1. amorphous In-Ga oxide (In:Ga = 1:1), In atom (bonded to 6 O at 2.07 to 2.33 Å), defect-free, quenched sample 7: LAK on r2SCAN geometries (remark: such values missed their lab check, which had only other elements; a learned potential made the glass) ¹¹⁵In NMR quadrupolar coupling parameter C_Q 132 MHz